Computed values

[PBEsol] single Co adatom on the Ti(0001) surface (remark: the same calculation in r2SCAN+rVV10 missed its lab check on barriers; the adatom is metastable, as it's lower once it enters or rearranges the surface; the program warned about an electronic state; functionals disagree on its spin): Ea (exchange mechanism, adatom with surface atom) = 0.989 eV
[r2SCAN] Al- and Nb-codoped o-HfO2 (Pca2₁), Al at 6.25% and Nb at 6.25% of the cation sublattice, ε = -2% (biaxial), (001) film, Hf28Al2Nb2O64 SQS supercell, uniform P reversal, spacer and polar layers trading places (remark: not checked against measurements): energy barrier for polarization reversal = 83.5 meV per formula unit, energy offset of the reversed-polarization state from the starting state, without dopant migration = 9.7 meV per formula unit, spontaneous polarization Ps (half the switched charge along c) = 55.4 μC/cm2
[r2SCAN+rVV10] Ti-site co-substituted α-PbO2-type TiO2 (1 In + 1 P, 16-f.u. cell), lowest-energy config. found, stress σ = 0, s.g. P1 (remark: not checked against measurements; the α-PbO2-type cell's phonons weren't tested): average In–ligand bond length = 2.142 angstrom, effective coordination number (ECoN) of In = 5.8, average Ti–ligand bond length = 1.930 angstrom, effective coordination number (ECoN) of Ti = 5.3, average P–ligand bond length = 1.562 angstrom, effective coordination number (ECoN) of P = 4
[binary-encounter-Bethe (BEB) theory on Hartree-Fock orbitals with an ωB97M-V threshold] gaseous RhCl(CO)3, name: tricarbonylchlororhodium (remark: not checked against measurements): electron-impact TICS at 10 eV = 0.0803 Å²
[r2SCAN+rVV10] manganese cluster containing 5 atoms, supported on molybdenum(110), energetically preferred flat adsorption geometry: closest Mn···Mn contact within the cluster = 2.75 angstrom, min. distance to a surface molybdenum atom = 2.56 angstrom, cluster charge by Bader (QTAIM) partitioning = 0.76 e, cluster net spin magnetic moment from Hirshfeld analysis = 4.5 μ_B, adhesion energy relative to the free cluster frozen in its supported geometry (positive = bound) = 13.47 eV
[DD-PBE0 on HSE06 geometries] indium(III) phosphide, As_{In} defect, charge +1, spin 1/2, about Td symmetry, nucleus: In with 4 P at 2.55 to 2.61 Å, 2.61 Å from the atom with the most spin, mean of 12 alike (remark: the isotropic part lacks core polarization): Fermi contact hyperfine parameter a of ¹¹⁵In = -7.20 MHz, axial component of the ¹¹⁵In hyperfine tensor, (A∥ − a_iso)/2 = 1.53 MHz
[DD-PBE0 on HSE06 geometries] rutile stannic oxide [P42/mnm, no. 136], Co_{Sn} defect, charge +1, spin 1, about C2v symmetry, nucleus: Co with 6 O at 1.81 to 1.99 Å, part of the defect and with the most spin (remark: transition-metal guests' couplings missed their lab check; the ground state is unsure; the orbital term is left out, and may be large): ⁵⁹Co Fermi contact coupling constant = -73.2 MHz, b(⁵⁹Co) (defined by A∥ = a + 2b) = -64.3 MHz
[TASK on r2SCAN geometries] InSb (F-43m) with Pb replacing 3.12% of the In atoms (4.5×10²⁰ cm⁻³), periodically arranged neutral impurities, cell dimensions from r2SCAN+rVV10 for the undoped crystal, no spin-orbit interaction (remark: not checked against measurements; its carriers are neither clearly free nor bound): energy shift of the top of the valence band on doping, with the cores of the host atoms lined up = -0.010 eV, VBM spectral weight = 100 %, Pb character at the top of the valence band = 0.6 %, spin splitting at the top of the valence band (E_minority − E_majority) = 0.014 eV